Computed values

Within r²SCAN+rVV10, SnI₄ on clean Cu(111) (coverage 1.14 per nm², reacted: split into SnI2 (on Cu) and 2 × I (on Cu), 2 I-Sn bonds opened) is found to have a shortest adsorbate–surface Sn–Cu distance of 2.58 Å and a shortest adsorbate–surface I–Cu distance of 2.69 Å.